{"compound": "Ti3N2", "space_group": "R-3c", "system": "(0001) surface, 7.2 Å film", "method": "WC", "density of states within about 0.2 eV of the Fermi level [states/eV per atom]": 0.926}
{"compound": "CuPt-ordered GaAlAs2", "space_group": "R3m", "system": "(11-20) surface, 16.1 Å film", "method": "MS2", "electron affinity [eV]": 4.23}
{"compound": "rhombohedral InGaS3", "space_group": "R32, No. 155", "method": "PBEsol", "bulk modulus [GPa]": 89}
{"compound": "trigonal In9Al2GaTe3Se9", "space_group": "P31m, No. 157", "method": "PET-MAD-S 1.6+D3(BJ) (machine-learned potential)", "bulk modulus [GPa]": 28}
{"compound": "tetragonal rutile vanadium dioxide", "system": "(100)-oriented surface, film thickness 9.2 Å", "method": "PBE", "work function [eV]": 5.79, "measured": "VO2 (P21/c): work function = 4.81 eV"}
{"compound": "monoclinic W3MoS5Te2Se", "space_group": "Pm, No. 6", "method": "GLLB-SC", "hole mass (harmonic mean over directions) [m_e]": 1.003}
{"compound": "orthorhombic TiGeO4", "space_group": "Cmmm, No. 65", "system": "(010)-oriented surface, film thickness 13.0 Å", "method": "r2SCAN", "calculated smallest direct gap [eV]": 1.750}
{"compound": "HfZr2CN2", "space_group": "P-3m1", "system": "(10-10) surface, 8.4 Å film", "method": "PBE", "remark": "doubtful: it includes the strain energy of another functional's geometry", "surface energy [J/m2]": 2.69}